Compound & Space group & Case & observed & Functional & Result \\
\hline
BaLu2Hf4S12 & No. 1 & non-spin-polarized & - & r2SCAN+rVV10 & ρ 5.49 g/cc; energy of cohesion 5.98 eV/atom \\
Mg3WO6 & No. 148 & - & - & r2SCAN meta-GGA & ρ 5.40 g/cc; decomposition energy ΔEd (compound minus competing phases) 33 meV atom⁻¹; energy of cohesion 5.76 eV/atom \\
tetragonal scheelite bismuth vanadium tetraoxide & - & - & BiVO4 (pucherite, Pbcn): density 6.57 g/cm³ (calculated from X-ray cell) & r2SCAN+U & ρ 7.05 g/cc; decomposition energy ΔEd (compound minus competing phases) -57 meV atom⁻¹ \\
Zr2InC & No. 63 & - & Zr2InC (P63/mmc): density 7.1 g/cm³ (theoretical density from lattice parameters) & r2SCAN meta-GGA & ρ 7.15 g/cc; decomposition energy ΔEd (compound minus competing phases) 71 meV atom⁻¹; energy of cohesion 6.10 eV/atom; N(EF) 0.27 per eV per atom \\
HfTi2Si6 & No. 63 & - & - & r2SCAN meta-GGA & ρ 5.49 g/cc; decomposition energy ΔEd (compound minus competing phases) 18 meV atom⁻¹; energy of cohesion 5.40 eV/atom; N(EF) 0.20 per eV per atom \\
Rh2GaAs & Pmc21 & - & - & r2SCAN+rVV10 & ρ 9.66 g/cc; energy of cohesion 5.02 eV/atom; N(EF) 0.409 per eV per atom \\
ordered Ba0.75Sr0.25O2 & No. 148 & - & - & r2SCAN+rVV10 & ρ 4.89 g/cc; decomposition energy ΔEd (compound minus competing phases) 176 meV atom⁻¹; energy of cohesion 4.61 eV/atom \\
FeScSi2O7 & C2 & - & - & r2SCAN+U & ρ 3.67 g/cc; decomposition energy ΔEd (compound minus competing phases) 26 meV atom⁻¹ \\
Zr2NiSi4SbTe & No. 107 & - & - & r2SCAN meta-GGA & ρ 6.15 g/cc; decomposition energy ΔEd (compound minus competing phases) 31 meV atom⁻¹; energy of cohesion 5.01 eV/atom; N(EF) 0.16 per eV per atom \\
ordered Mg0.25Hg0.25Cd0.5Se & No. 121 & - & - & r2SCAN+rVV10 & ρ 5.70 g/cc; decomposition energy ΔEd (compound minus competing phases) 18 meV atom⁻¹; energy of cohesion 2.78 eV/atom \\
Sr2MgFeSi4O12 & No. 79 & - & - & r2SCAN meta-GGA & ρ 3.43 g/cc; decomposition energy ΔEd (compound minus competing phases) 90 meV atom⁻¹; energy of cohesion 6.03 eV/atom \\
NdEuON & No. 123 & - & - & r2SCAN meta-GGA & ρ 8.21 g/cc; decomposition energy ΔEd (compound minus competing phases) 19 meV atom⁻¹; N(EF) 0.57 per eV per atom \\